ωB97M-V//ωB97X-D3(BJ) run on gas-phase fragmentation [ZrH4]⁺ (rearranged structure) → [ZrH3]⁺ + H (remark: not checked against measurements) finished: fragmentation energy at 0 K = 2.24 eV
transition-state theory on rev-vdW-DF2//r2SCAN+rVV10 run on TiN(111), with a full layer of NH in the places of the next N, reaction N-H* + RuO4 → N* and (RuO4·H)*, 0.93 nm² cell, gas at 10 Pa (remark: this method missed its lab check on sticking probabilities; a structure isn't fully relaxed; includes a rearrangement of the surface; the product can fall back, so it assumes a further step that takes 1 s) finished: log10 of the site-normalized net reaction rate in s⁻¹ at 150 °C, with competing channels neglected = 0.0, log10 of the site-normalized net reaction rate in s⁻¹ at 250 °C, with competing channels neglected = 0.1, log10 of the site-normalized net reaction rate in s⁻¹ at 350 °C, with competing channels neglected = 0.2, log10 of the site-normalized net reaction rate in s⁻¹ at 450 °C, with competing channels neglected = 0.3
HSE06 + transition-state theory with a kT/h prefactor run on near-interface regular oxygen atom, a-SiO2 on a-InGaZnO4, 4.2 Å into the amorphous InGaZnO4 from interface 1, total charge +1, reaction: O-H → H on another O, sought towards the channel's middle (remark: one path at one site in one model; not checked against measurements) finished: log10(k_rev/s⁻¹) with zero-point energy correction at 125 °C = 10.0, log10(k_rev/s⁻¹) with zero-point energy correction at 400 °C = 11.4
r2SCAN + spin-orbit coupling + Boltzmann transport with a constant mean free path run on A15 IrMo3, r2SCAN-relaxed structure (remark: the same calculation in r2SCAN missed its lab check; the lattice has imaginary phonons at 295 K in one or more functionals; the mean Hall coefficient's sign depends on the scattering that is assumed) finished: effective carrier density derived from the magnitude of the averaged Hall coefficient at 295 K = 37.7 ×10²² cm⁻³, Hall mobility per nanometre of carrier mean free path (T = 295 K) = 0.149 cm² V⁻¹ s⁻¹
ωB97M-V//ωB97X-D3(BJ) run on reaction SF2Cl⁺(g) → SFCl(g) + F⁺(g) (remark: not checked against measurements) finished: fragmentation energy at 0 K = 11.48 eV
a collision-limit estimate on ωB97M(2)//PBE0-D3(BJ) run on the gas-phase reaction Pd(acac)2 → Pd(acac) + acac, acac: acetylacetonato (remark: not checked against measurements) finished: maximum possible log10 k∞ at 200 °C, k∞ in s⁻¹ = -17.3, maximum possible log10 k∞ at 300 °C, k∞ in s⁻¹ = -10.4, maximum possible log10 k∞ at 400 °C, k∞ in s⁻¹ = -5.5
rev-vdW-DF2//r2SCAN+rVV10 run on Si0.5Ge0.5(100)-(2×1), with one H on each dimer atom, after replacing 6.5 H per nm² by I, removal of one surface atom as GeI4(g), simulation cell with a 1.23 nm² cross-section parallel to the surface (remark: not checked against measurements; an upper bound; one random arrangement of the alloy) finished: lowest removal energy found among the sites, with any ligands supplied by the surface = 5.22 eV
HSE06//r2SCAN+rVV10 run on OH-terminated a-Al2O3 (rearranged) after substitution of Br for 3.6 OH per nm², simulation cell with a 1.11 nm² cross-section parallel to the surface (remark: a rebuilt layer, which a real surface needn't reach; one patch of a glass that a learned potential made) finished: E_vac(modified) − E_vac(unmodified), each relative to the potential deep in the slab = 2.54 eV